First-principles data

Q: What does LDA give for a gallium dopant on a germanium site (Ga_Ge) (site 3 of 9) in Ge9Si [Cm] (1 out of 27)?
A: The a-axis length is 6.863 Å, the unit-cell edge length b is 3.961 Å, the lattice parameter c is 16.36 Å, the ⟨d_NN⟩ (dopant site, 4-fold coordination) is 2.414 Å and the change in cell volume per atom is 0.023 %.

Q: What does PBE+D3(BJ) give for a bismuth dopant on a sulfur site (Bi_S) in Sn2SSe3 [P3m1] (1 out of 4)?
A: The a-axis length is 3.839 Å, the lattice parameter c is 11.82 Å, the ⟨d_NN⟩ (dopant site, 3-fold coordination) is 2.869 Å and the change in cell volume per atom is 1.547 %.

Task: estimate the PBEsol result for InAlAsSb [R3m].
Answer: a-axis length 4.300 Å, lattice parameter c 21.27 Å, mass density 4.951 g/cm³, mean nearest-neighbor separation 2.606 Å and shortest interatomic distance d_min 2.572 Å

Q: What does PBEsol give for a germanium dopant on an arsenic site (Ge_As) (4-fold site) in FeNiAs4 (iron nickel arsenide) [R-3m] (1 out of 16)?
A: The a-axis length is 4.087 Å, the lattice parameter c is 19.35 Å, the ⟨d_NN⟩ (dopant site, 4-fold coordination) is 2.478 Å and the change in cell volume per atom is -0.406 %.

Task: estimate the PBE result for Cd substituting for Ga in GaAl [Aem2] (1 in 16).
Answer: a-axis length 4.587 Å, unit-cell edge length b 4.487 Å, lattice parameter c 7.878 Å, ⟨d_NN⟩ (dopant site, 7-fold coordination) 2.822 Å and change in cell volume per atom 0.997 %

Q: What does r2SCAN+D3(BJ) give for Hf2SnS6 (hafnium tin sulfide) [P-1]?
A: The a-axis length is 3.626 Å, the unit-cell edge length b is 5.910 Å, the lattice parameter c is 9.667 Å, the mass density is 5.452 g/cm³, the mean nearest-neighbor separation is 2.520 Å and the mean separation ⟨d⟩ between tin and its 6 closest neighbors is 2.568 Å.

Task: estimate the PBE result for a carbon dopant on a nitrogen site (C_N) (site 1 of 4) in α-trisilicon tetranitride (1 out of 16).
Answer: a-axis length 7.857 Å, lattice parameter c 5.696 Å, ⟨d_NN⟩ (dopant site, 3-fold coordination) 1.827 Å and change in cell volume per atom 1.437 %

Q: What does PBE give for NbMoN2 [P3m1]?
A: The a-axis length is 2.897 Å and the lattice parameter c is 11.49 Å.